At the PBEsol level, Cu5Sn (space group C2) (remark: without LO-TO splitting) shows a top optical phonon of 238 cm⁻¹. At the r2SCAN+rVV10 level, Mn2PtGe (space group #123) shows a net moment of 1.95 μB per atom. According to PBEsol, Co2GaGe (space group #225) (+1.5% (001) biaxial strain) has a net moment of 0.30 μB per atom. According to PBEsol, KHBrI (space group #1) has a static permittivity of 6.6. At the LDA level, Ti3PdAg2 (space group #123) shows a density of states within about 0.2 eV of the Fermi level of 1.372 states/eV per atom and a largest spin moment on one atom of 0.000 μB. At the r2SCAN level, MoHf2C3 (space group P3m1) shows a lowest optical phonon at the zone centre (negative if imaginary) of 59.90 cm⁻¹. According to r2SCAN, rock-salt InAs (space group Fm-3m) (+1% biaxial strain in the (001) plane) has a density of states within about 0.2 eV of the Fermi level of 0.556 states/eV per atom, a mean Fermi velocity of 7.829 10⁵ m/s, an energy relative to the unstrained cell of 2.471 meV/atom and a mean in-plane stress, positive in tension of 1.649 GPa. At the r2SCAN level, Sr2OsH6 (space group #225) shows a calculated band gap of 2.78 eV. According to TM, InAlSe2Te (space group #8) (+1.6% (001) biaxial strain, out-of-plane dimension fixed) has a density of states within about 0.2 eV of the Fermi level of 0.049 states/eV per atom. At the PBEsol level, YZrC2 (space group #123) shows a bulk modulus of 179 GPa. According to r2SCAN, ScAl3GeO8 (space group #8) has a static permittivity of 9.6. According to r2SCAN, ordered YTe0.5Se0.5 (space group #160) (under uniaxial strain of +0.75% in the [11-20] direction) (remark: doubtful) has a mean Fermi velocity of 2.863 10⁵ m/s.